CuFMnO5Te (Pna2_1, #33) was studied in HSE06, where its E_f equals -1.32 eV/atom.